Computed values

| Crystal | Symmetry | System | Method | Remark | Result |
|---|---|---|---|---|---|
| amorphous In-Zn-O with In:Zn = 2:1 | - | In atom (bonded to 5 O; 3.51 Å from the defect) at an O vacancy holding two H (charge +2; as one H on metal and a hydroxyl; the missing O was bonded to 4 In; nearest metals In at 2.1 Å, In at 2.2 Å, In at 2.7 Å, In at 3.1 Å and In at 3.5 Å) | r2SCAN | such values missed their lab check, which had only other elements; a learned potential made the glass | quadrupole coupling C_Q of ¹¹⁵In 335 MHz; field-gradient asymmetry η 0.78 |
| BF2 adsorbate on Mo(111) | - | - | rev-vdW-DF2 | - | shortest bond from adsorbate F to surface Mo 2.42 Å; shortest bond from adsorbate B to surface Mo 2.22 Å; F-B bond length within the adsorbate 1.39 Å |
| InGaZnO4 (IGZO) | #10 | (V_O + Al_Zn) complex, with an ordered cation distribution, O site with local environment 2 Ga + 2 Zn, mean neighbour distance 2.03 Å, net spin moment 1 μB when the charge is +2 and 0 μB when it is +1, in a metastable geometry when it is +2 | DD-r2SCAN | one charge is never the lowest (negative U); the pair isn't bound at some charges; such values missed their lab check | relaxation energy (charge +2, from the geometry of charge +1) 1.37 eV; Huang Rhys factor (charge +2, from the geometry of charge +1) 64; effective phonon energy (charge +2, along the +2/+1 configuration coordinate) 18 meV; relaxation energy (charge +1, from the geometry of charge +2) 1.23 eV; Huang Rhys factor (charge +1, from the geometry of charge +2) 53; effective phonon energy (charge +1, along the +2/+1 configuration coordinate) 20 meV |
| gas-phase negative ion formation via e⁻ + SiFClBr2 → SiClBr2⁻ + F | - | - | PBE0-D3(BJ)//ωB97X-D3(BJ) | not checked against measurements | thermochemical threshold energy at 0 K 3.25 eV |